Calculated properties

Formula, Symmetry, Method, Result
Ba5PdAu2O, Cmc21, r²SCAN, V_zz(O) -0.84 ×10²¹ V/m²; EFG asymmetry parameter η at the O site 0.34; O quadrupolar coupling constant C_Q (absolute value) 0.519 MHz; highest zero-field quadrupole resonance frequency of the O nuclei 0.152 MHz
hafnium manganese silicide (Hf₂MnSi₂), P4/mbm, r²SCAN, V_zz(Hf) 6.46 ×10²¹ V/m²; EFG asymmetry parameter η at the Hf site 0.88; Hf quadrupolar coupling constant C_Q (absolute value) 526 MHz; highest zero-field quadrupole resonance frequency of the Hf nuclei 103 MHz; V_zz(Mn) -0.64 ×10²¹ V/m²; EFG asymmetry parameter η at the Mn site 0.00
barium palladium tin sulfide (BaPd₂SnS₄), C2, r²SCAN, V_zz(Ba) 5.55 ×10²¹ V/m²; EFG asymmetry parameter η at the Ba site 0.20; Ba quadrupolar coupling constant C_Q (absolute value) 31.6 MHz; highest zero-field quadrupole resonance frequency of the Ba nuclei 15.9 MHz; V_zz(Sn) 10.9 ×10²¹ V/m²; EFG asymmetry parameter η at the Sn site 0.87
NaSn₂IBr₄, C2/m, r²SCAN+rVV10, V_zz(Na) 0.29 ×10²¹ V/m²; EFG asymmetry parameter η at the Na site 0.69; Na quadrupolar coupling constant C_Q (absolute value) 0.732 MHz; highest zero-field quadrupole resonance frequency of the Na nuclei 0.394 MHz; V_zz(Sn) 7.01 ×10²¹ V/m²; EFG asymmetry parameter η at the Sn site 0.36
ReO₂Cl₃, Pnnm, r²SCAN+rVV10, V_zz(Re) -12.0 ×10²¹ V/m²; EFG asymmetry parameter η at the Re site 0.70; Re quadrupolar coupling constant C_Q (absolute value) 564 MHz; highest zero-field quadrupole resonance frequency of the Re nuclei 157 MHz; V_zz(O) 6.08 ×10²¹ V/m²; EFG asymmetry parameter η at the O site 0.03
intermetallic CaZr₂Zn₆, P6/mmm, r²SCAN, V_zz(Zr) -9.05 ×10²¹ V/m²; EFG asymmetry parameter η at the Zr site 0.00; Zr quadrupolar coupling constant C_Q (absolute value) 38.5 MHz; highest zero-field quadrupole resonance frequency of the Zr nuclei 11.6 MHz; V_zz(Zn) 6.17 ×10²¹ V/m²; EFG asymmetry parameter η at the Zn site 0.52
L10 PdZn, P4/mmm, r²SCAN, V_zz(Zn) -1.87 ×10²¹ V/m²; EFG asymmetry parameter η at the Zn site 0.00; Zn quadrupolar coupling constant C_Q (absolute value) 5.52 MHz; highest zero-field quadrupole resonance frequency of the Zn nuclei 1.66 MHz
intermetallic Ti₂Co, Cmcm, r²SCAN, V_zz(Co) 2.55 ×10²¹ V/m²; EFG asymmetry parameter η at the Co site 0.58; Co quadrupolar coupling constant C_Q (absolute value) 25.9 MHz; highest zero-field quadrupole resonance frequency of the Co nuclei 5.35 MHz